First-principles data

ZrGe2SiO8 (space group C2/m); DFT-PBE (remark: doubtful: it includes the strain energy of another functional's geometry); formation energy -2.21 eV atom⁻¹
HfNb3O8 (space group #12); revPBE (remark: doubtful: it includes the strain energy of another functional's geometry); formation energy -2.52 eV atom⁻¹
cubic PbTiO3; revPBE; formation energy -2.12 eV atom⁻¹; vs experiment: PbTiO3 (macedonite, P4mm): formation enthalpy = -1198.7 kJ/mol (298.15 K)
WC (space group #186); WC; formation energy 0.46 eV atom⁻¹; vs experiment: WC (P-6m2): formation enthalpy = -38 kJ/mol (298 K)